When the (101) surface of Nb4NiSi (P4/mcc) (ending in 2 Nb over NiSi) is calculated with r²SCAN, the γ_surf is 2.58 J/m2.

When the (010) surface of La3BiO3 (C2/m) (ending in La3BiO3 over La3BiO3) is calculated with r²SCAN, the γ_surf is 1.01 J/m2.

When ZnHf₂(101) surface (I4/mmm) (top layer half a layer of Zn, then Hf) is calculated with r²SCAN, the γ_surf is 2.10 J/m2.

When the (010) surface of Sc5SiTe5 (C2/m) (ending in Sc5SiTe5 over Sc5SiTe5) is calculated with r2SCAN+rVV10, the γ_surf is 0.54 J/m2.